crystal & space group & case & method & remark & result \\
\hline
orthorhombic HfO$_2$ & Pca2$_1$ & W$_{Hf}$ defect, N↑ − N↓ equivalent to 2 μB at q = 0 and 3 μB at q = -1 & DD-r2SCAN + one-dimensional multiphonon theory with HSE06 coupling & from an extrapolated curve; such values missed their lab check badly, and real capture can be far faster & direct multiphonon capture cross-section at 300 K (electron capture at charge 0) 3.3e-15 cm² \\
HfZrO$_4$ & Pc & N$_{i}$ defect, total magnetic moment 1 μB for q = +2 and 0 μB for q = +1, metastable configuration at q = +1 & HSE06 + one-dimensional multiphonon theory & the host also self-traps holes; from an extrapolated curve; such values missed their lab check badly, and real capture can be far faster & direct multiphonon capture cross-section at 300 K (hole capture at charge +1) 6e-16 cm²; direct multiphonon capture cross-section at 150 K (hole capture at charge +1) 2e-16 cm²; direct multiphonon capture cross-section at 450 K (hole capture at charge +1) 9e-16 cm²; direct multiphonon capture coefficient at 300 K (hole capture at charge +1) 4.4e-09 cm³/s; activation energy of the capture cross-section near 300 K (hole capture at charge +1) 0.03 eV \\
rutile (TiO$_2$) & - & Mg$_{Ti}$ defect, N↑ − N↓ equivalent to 1 μB at q = -1 and 0 μB at q = -2 & HSE06 + one-dimensional multiphonon theory & one charge is never the lowest (negative U); depends on the cell's size; the host also self-traps holes; from an extrapolated curve; other routes probably dominate; such values missed their lab check badly, and real capture can be far faster & direct multiphonon capture cross-section at 300 K (hole capture at charge -2) 9e-17 cm²; direct multiphonon capture cross-section at 150 K (hole capture at charge -2) 1.4e-18 cm²; direct multiphonon capture cross-section at 450 K (hole capture at charge -2) 5.3e-16 cm²; direct multiphonon capture coefficient at 300 K (hole capture at charge -2) 6.5e-10 cm³/s; activation energy of the capture cross-section near 300 K (hole capture at charge -2) 0.13 eV \\